Pt2CuAl (space group #127), on the lattice of Pt2PdAl
functional: LDA
calculated band-gap energy: 0.00 eV